| formula | space group | case | functional | heat of formation [eV atom⁻¹] | observed |
|---|---|---|---|---|---|
| rhombohedral rubidium lead fluoride | R3c | - | DFT-HSE06 | -2.55 | - |
| orthorhombic BeCo2Re2Si | Cmcm | - | DFT-r2SCAN | -0.30 | - |
| monoclinic polonium tetraiodide | C2/c | - | r2SCAN+rVV10 | -0.23 | - |
| tetragonal KLiPt | P4/nmm | - | DFT-r2SCAN | -0.21 | - |
| rhombohedral F13Fe4 | R-3m | - | r2SCAN+U | -2.45 | - |
| orthorhombic Cd2Se4Sn | P222_1 | - | r2SCAN+rVV10 | -0.57 | - |
| tetragonal BiBr2GdO2 | P4mm | - | r2SCAN+rVV10 | -2.25 | - |
| beta-barium orthotitanate | - | - | DFT-HSE06 | -3.12 | formation enthalpy = -2233.4 kJ/mol (monoclinic, 298 K) |
| YMnNi | Cmcm | - | DFT-r2SCAN | -0.23 | - |
| LiB3O5 | P1 | - | DFT-r2SCAN | -2.51 | Li2B6O10 (Pna21): formation enthalpy = -1113.7 kcal/mol (polycrystal, 298 K, solution calorimetry) |
| rhombohedral AcAlF6 | R-3 | - | r2SCAN+rVV10 | -4.28 | - |
| rhombohedral AsCr2O6Sb | R3 | - | DFT-HSE06 | -1.82 | - |
| tetragonal CaGeLi2Se4 | I-4 | - | HSEsol | -1.13 | - |
| tetragonal lead aluminate | I-4 | - | DFT-PBE | -2.41 | - |
| tetragonal F6MoRb2 | I4/mmm | - | r2SCAN+U | -2.97 | - |
| orthorhombic AlFO4S | I2_12_12_1 | - | DFT-r2SCAN | -2.21 | - |
| tetragonal BaCu2Si2 | I4/mmm | - | DFT-r2SCAN | -0.26 | - |
| hexagonal cesium hexafluorohafnate | P6_3mc | - | DFT-r2SCAN | -3.71 | - |
| chalcopyrite beryllium silicon nitride | - | - | r2SCAN+rVV10 | -1.46 | - |
| hexagonal Fe5Hf | P6/mmm | - | DFT-r2SCAN | -0.02 | - |
| triclinic Co3Na4O8 | P1 | - | DFT-r2SCAN | -1.30 | - |
| tetragonal KNiS2 | I-42d | - | DFT-r2SCAN | -0.73 | - |
| monoclinic CrNa2O3 | C2/m | - | r2SCAN+U | -2.00 | - |
| triclinic IMoS | P-1 | - | DFT-r2SCAN | -0.59 | - |
| orthorhombic AuGdPt | Pnma | - | DFT-r2SCAN | -0.90 | - |
| LiCuO2 | P3m1 | - | DFT-r2SCAN | -1.24 | - |
| trigonal Cl3CsTl2 | P-3m1 | - | DFT-PBE | -1.32 | - |
| orthorhombic Ba4FeO5 | Pmmm | - | DFT-HSE06 | -2.39 | - |
| orthorhombic strontium orthosilicate | Fddd | spin-paired calculation | DFT-r2SCAN | -3.24 | Sr2SiO4 (phase not stated): formation enthalpy = -2304.5 kJ/mol (298 K) |
| FeCr3S6 | R3 | - | DFT-PBEsol | -0.62 | - |
| monoclinic CCl3F3Si | C2/m | - | r2SCAN+rVV10 | -1.59 | - |
| Li2CrO4 | Pmn21 | - | DFT-PBE | -2.05 | Li2CrO4 (R-3): formation enthalpy = -331.9 kcal/mol (298 K) |